Calculated properties

| Crystal | Symmetry | System | Method | Mean density of states in a window of roughly ±0.2 eV centred on E_F [states/eV per atom] |
|---|---|---|---|---|
| ordered Hf0.5Zr0.5SeTe | P-3m1 | -0.5% biaxial strain in the (0001) plane | HSE12 | 0.141 |